We ran rev-vdW-DF2 on the (11-20) facet of B1 In1 N1 Sb1 (P3m1) (5.4 Å thick) and found that its density of electronic states g(E) within roughly 0.2 eV on either side of the Fermi level is 0.275 states/eV per atom.
We ran WC on the (11-20) surface of CuAl (R-3m) (5.5 Å film) (remark: doubtful) and found that its density of electronic states g(E) within roughly 0.2 eV on either side of the Fermi level is 0.413 states/eV per atom.
When Al1 As1 In1 Sb1 (R3m) is calculated with PBEsol, the density of electronic states g(E) within roughly 0.2 eV on either side of the Fermi level is 0.446 states/eV per atom and the average v_F is 8.066 10⁵ m/s.
We ran r2SCAN on the (110) facet of Al3 Cu1 Ir1 Ni1 (P4mm) (8.4 Å thick) and found that its density of electronic states g(E) within roughly 0.2 eV on either side of the Fermi level is 0.381 states/eV per atom.
When the (100) facet of Ni3 Sn1 (Pmmn) (10.5 Å thick) is calculated with PBEsol (remark: doubtful), the density of electronic states g(E) within roughly 0.2 eV on either side of the Fermi level is 0.934 states/eV per atom.
We ran PBE on the (110) facet of L10-ordered MnGa (11.5 Å thick) and found that its density of electronic states g(E) within roughly 0.2 eV on either side of the Fermi level is 0.658 states/eV per atom and its maximum site-projected spin moment is 3.141 μ_B.
We ran rev-vdW-DF2 on the (010) facet of nickel trialuminide (C2/m) (8.3 Å thick) and found that its density of electronic states g(E) within roughly 0.2 eV on either side of the Fermi level is 0.409 states/eV per atom.
When an isolated sheet of arsenolamprite (arsenic) (4-layer-thick film) is calculated with PBE+D3(BJ), the density of electronic states g(E) within roughly 0.2 eV on either side of the Fermi level is 0.077 states/eV per atom.
We ran PBEsol on a slab model of the (010) surface of Ni1 Pt1 Si2 (ca. 12 Å thick, in the ordered crystal's own setting, outermost Pt sites occupied by Co) and found that its density of electronic states g(E) within roughly 0.2 eV on either side of the Fermi level is 0.462 states/eV per atom.
When the (0001) surface of hcp Zn (P63/mmc) (7.0 Å film) is calculated with revPBE (remark: doubtful: the k-mesh, or the interpolation on it, may be too coarse), the density of electronic states g(E) within roughly 0.2 eV on either side of the Fermi level is 0.255 states/eV per atom.
We ran rSCAN on Cu1 Ge2 Ir1 (Pnnm) and found that its density of electronic states g(E) within roughly 0.2 eV on either side of the Fermi level is 0.333 states/eV per atom.
When orthorhombic NiGe (Pnma) is calculated with revPBE, the density of electronic states g(E) within roughly 0.2 eV on either side of the Fermi level is 0.271 states/eV per atom.
When the (001) facet of beta-iron monoboride (Pnma) (7.9 Å thick) is calculated with LDA, the density of electronic states g(E) within roughly 0.2 eV on either side of the Fermi level is 0.762 states/eV per atom, the spin polarisation in the vicinity of the Fermi level is -51.91 % and the maximum site-projected spin moment is 1.703 μ_B.
When L11 PtCu (R-3m) is calculated with PBEsol, the density of electronic states g(E) within roughly 0.2 eV on either side of the Fermi level is 0.418 states/eV per atom and the average v_F is 7.453 10⁵ m/s.
When Mo2 Ta1 W2 (Fmm2) is calculated with PBE, the density of electronic states g(E) within roughly 0.2 eV on either side of the Fermi level is 0.463 states/eV per atom.
We ran PBEsol on the (110) facet of CuAu-type NiPt (5.7 Å thick) and found that its density of electronic states g(E) within roughly 0.2 eV on either side of the Fermi level is 1.752 states/eV per atom, its spin polarisation in the vicinity of the Fermi level is -39.90 % and its maximum site-projected spin moment is 0.800 μ_B.